ωB97M-V//ωB97X-D3(BJ) predicts that the gas-phase dissociation MoCl3(OEt)⁻ → MoCl2(OEt)⁻ + Cl (remark: not checked against measurements) has an E_diss at 0 K of 4.09 eV.

ωB97X-D3(BJ) gives gaseous MoF5I a dipole moment of 2.14 D.

r²SCAN gives InGaZnO4 in the R3m structure with 25% Ti occupancy of the Ga positions (dopant density 3.1×10²¹ cm⁻³) (charge-neutral periodic doped supercell, Ga and Zn in different crystal layers, at the pristine r2SCAN lattice parameters) (remark: not checked against measurements) a direction-averaged linear strain of the lattice at zero stress of 0.584 %, a strain along the c axis if the cell were allowed to relax of 0.575 %, an in-plane lattice strain (⊥ c) on relaxing the cell of 0.589 %, a dopant lattice expansion coefficient β = (Δa/a)/N of 1.91 Å3 and a computed strain-only band gap change ΔE_g on doping of -0.067 eV.

rev-vdW-DF2 predicts that MoO(HCl)NCl2 on Mo/N-terminated β-Mo2N(001) (remark: some starts fell apart, so it may be short-lived) has a shortest adsorbate-surface Mo-Mo bond length of 2.69 Å, a shortest adsorbate-to-substrate Cl–Mo bond distance of 2.45 Å, a shortest adsorbate-to-substrate N–Mo bond distance of 1.97 Å, a shortest adsorbate-to-substrate O–Mo bond distance of 1.94 Å, a longest intra-adsorbate Mo-Cl bond length of 2.87 Å and an intra-adsorbate Cl–H bond length of 1.31 Å.

r²SCAN predicts that the F-O complex (off-center substitutional F at the Mo site, interstitial O) in molybdenum (space group Im-3m, no. 229) (108-atom host supercell, solutes separated by 2.23 Å, no host atom adjacent to both, 3 molybdenum atoms around F and 5 around O) (remark: not checked against measurements; may include binding to the vacancy beside F; the interaction reaches far, so further shells and periodic images may matter) has a binding energy E_b (positive values indicate an attractive interaction) of 2.141 eV.

ωB97X-D3(BJ) gives the gas-phase silylation Ti(CH3)Cl3 + SiH4 → Ti(SiH3)(CH3)Cl2 + HCl a length of the reacting Ti–Cl bond in the first reactant of 2.17 Å, a Mayer bond order (MBO) of the reactive Ti–Cl bond in the first reactant of 1.15, a Hirshfeld stockholder charge of the first reactant's titanium atom of 0.45 e, a length of the hydrogen–silicon bond that reacts in the second reactant of 1.48 Å and a H–Si Mayer bond order in the second reactant (reacting bond) of 0.96.

r2SCAN-D4//ωB97X-D3(BJ) predicts that the electron-induced fragmentation of a free GeCl3(O2CH) molecule into GeCl3 + O2CH⁺ + 2e⁻ with the ion in a rearranged structure (remark: not checked against measurements) has a 0 K thermochemical limit for the reaction of 11.21 eV.

r2SCAN+rVV10 gives a free-standing (110) film of 8 cation layers cut from monoclinic (P21/c) HfO2 (with 3 H2O taken up on each face per 38 Å² cell) (remark: not checked against measurements) a vertical distance from cation layer 1 to cation layer 2, counted from the surface and averaged over the upper and lower faces of 1.554 Å, a vertical distance from cation layer 2 to cation layer 3, counted from the surface and averaged over the upper and lower faces of 2.062 Å, a vertical distance from cation layer 3 to cation layer 4, counted from the surface and averaged over the upper and lower faces of 1.533 Å and a vertical distance from cation layer 4 to cation layer 5, counted from the surface and averaged over the upper and lower faces of 2.082 Å.

r2SCAN+rVV10 predicts that one NH3 molecule in hydrogenated amorphous silicon carbonitride (a-SiCN:H, 21 at.% H, Si46N32C26H28 cell) (at the bottleneck of one simulation cell, within a ring of 11 Si, 5 C and 6 N, centered 1.79 Å from the nearest atom of the unperturbed glass, shortest contact H···N 1.85 Å) (remark: not checked against measurements; the glass is a bond-switching model; for the intact gas, which may also react with the glass) has a permeation barrier (highest point on the lowest-barrier path through the glass, relative to the free gas) of 0.40 eV and a ΔZPE (permeation barrier) of 0.09 eV.

LAK on r2SCAN geometries predicts that an O atom (bonded to 1 Ga and 3 Zn at 1.87 to 2.33 Å) in amorphous gallium zinc oxide with an atomic Ga:Zn ratio of 1:1 (undefected host, quenched structure no. 2) (remark: such values missed their lab check; a learned potential made the glass; the sign means little, as η is near 1) has a C_Q(¹⁷O) of 3.37 MHz.

optB88-vdW//rev-vdW-DF2 gives CH3OH(ads) → CH3O(ads) + H(ads) on the Ru(10-11) surface (remark: not checked against measurements) an energy change of the surface reaction, each species adsorbed on its own of -0.89 eV.

HSE06 on r2SCAN geometries gives an O atom (bonded to 4 Zn; 2.91 Å from the defect) at an O vacancy (charge +2; the missing O was bonded to 2 In, 1 Ga and 1 Zn; nearest metals Zn at 2.0 Å, In at 2.4 Å, Ga at 2.6 Å, In at 2.8 Å and Zn at 3.2 Å) in amorphous InGaZnO4 quenched at 3 K/ps (remark: such values missed their lab check; a learned potential made the glass) a C_Q(¹⁷O) of 1.59 MHz.

B2GP-PLYP-D3(BJ)//ωB97X-D3(BJ) gives the gas-phase ion-pair formation e⁻ + Ti(vinyl)(OMe)3 → Ti(OMe)3⁺ + C2H3⁻ + e⁻ (remark: not checked against measurements) a 0 K thermochemical limit for the reaction of 8.71 eV.

DD-RSH-CAM gives a tin-for-sulfur substitution (Sn_S) in hexagonal cadmium sulphide (remark: a charge may not be stable) a trap level E_t − E_v (+1/+2) of 1.61 eV, a trap depth E_c − E_t (+1/+2) of 1.20 eV, a trap level E_t − E_v (0/+1) of 1.82 eV and a trap depth E_c − E_t (0/+1) of 0.99 eV.

r2SCAN+rVV10 predicts that one Ne atom in vitreous ZrO2 (site of lowest insertion energy in one supercell, nearest atom of the unperturbed glass 2.18 Å from its center, tightest contact Ne–O 2.39 Å) (remark: not checked against measurements; a learned potential made the glass) has an E_sol (vs. free gas, < 0 if bound) of 0.57 eV and a solution-energy zero-point correction ΔE_ZPE of 0.04 eV.

DLPNO-CCSD(T)/CBS//B3LYP-D4 plus ωB97M-V/SMD solvation predicts that the wet-etch step in which aqueous F⁻ breaks the Si-N bond of the SiCN cluster model Si(OH)3-NHCH3 (explicit solvation by 3 further H2O, 1 mol dm⁻³ etchant, by an associative mechanism) (remark: this method missed its lab check) has a Gibbs energy ΔG at 25 °C of the third intermediate (an adduct) referenced to infinitely separated reactants of 1.4 kJ mol⁻¹, a ΔG‡ of TS4 (Si–N bond scission) measured from the separated reactants at 25 °C of 11.8 kJ mol⁻¹ and a G_rel of the product complex (25 °C, reference: infinitely separated reactants) of -1.4 kJ mol⁻¹.

PBEsol on r2SCAN geometries predicts that slip by [010] on (001) in TiSi (space group Pnma) (between atomic planes 1.28 Å apart, axes b < c < a) (remark: not checked against measurements) has an unstable SFE with out-of-plane relaxation only of 3183 mJ/m².

r2SCAN+rVV10 on r2SCAN geometries gives one impact of a neutral 5 eV Cl atom on bare (110) face of W (arriving at 90° to the surface plane, directed at a point 0.1 Å from the highest tungsten atom, line of approach 0.10 Å from top W and 1.48 Å from W 2.1 Å down from the top, target at 0 K, as the force on the impinging particle reaches its maximum) (remark: not checked against measurements; one trajectory, not a mean) a potential energy U, with U = 0 for the slab at rest and the projectile infinitely far away of 4.20 eV.

harmonic transition-state theory on RPBE//rev-vdW-DF2 gives the surface reaction CCCCC_ads → CCC_ads + C2_ads on C54 TiSi2(111), Si termination (remark: the surface itself rearranges; a much lower path may exist) a log10 k_f(200 °C) in s⁻¹ of -1.0, a log10 k_f(300 °C) in s⁻¹ of 1.6, a log10 k_f(400 °C) in s⁻¹ of 3.5 and a base-10 logarithm of the per-site reverse rate constant in s⁻¹ at 300 °C and unit coverages of 6.3.

rev-vdW-DF2 gives nickel ad-atom on a free-standing GaS sheet one layer thick a q at E_F = E_VBM + E_g/2 of 0.00 e.

PBEsol ΔSCF on r2SCAN+rVV10 geometries predicts that a surface Rh atom (bonded to 9 Rh, and to Zn of the adsorbate; level with the adsorbate-free surface's top heavy atom; one of 3 alike) beside the adsorbed product of the step ZnEt2 → ZnEt* + Et* on bare Rh(111) (coverage 1.01 per nm²) (remark: its lab check passed, but had no case like this; the product may have lower forms) has an E_B(Rh 3d5/2) (E_F = 0, calibrated to one experimental line) of 306.79 eV and a Rh 3d5/2 chemical shift referenced to the substrate's own Rh 3d5/2 line of -0.42 eV.

PBEsol ΔSCF on r2SCAN geometries predicts that Cu on Zn's site next to In on Zn's site in wurtzite ZnO (space group P63mc) (charge 0, atom: O with 2 Zn at 1.96 Å, 1 In at 2.03 Å and 1 Cu at 2.24 Å, 2.0 Å from the defect) (remark: such values missed their lab check) has a change in oxygen 1s binding energy from its perfect-crystal value of -0.16 eV.

RPBE//rev-vdW-DF2 predicts that Al(CH3O)I2* → AlI2* + CH3O* on Al-terminated Al3Ta(110) (remark: a stray imaginary mode, so a lower structure may lie near) has a reaction barrier measured from the adsorbed reactant of 0.89 eV and a transition-state level on the energy profile, with the gas-phase reactant as zero of -1.05 eV.

PBEsol ΔSCF on r2SCAN+rVV10 geometries gives a Hf atom (in Cl3Hf; bonded to 3 Cl, and to 3 O of the surface) of reacted HfCl4 (split into Cl3Hf (on O) and Cl (with no bond to the surface)) on AlN(0001) slab with a mixed top termination of 75% Al–OH and 25% Al–H2O (surface coverage 1.00 nm⁻²) (remark: not checked against measurements; the slab has an unscreened polarization field; the surface is metastable, as it has a lower form; other products may be lower; less sure for a transition metal in a compound) a XPS chemical shift of Hf 4f7/2 vs. Hf bonded to 4 Cl in HfCl4(g) of -2.38 eV.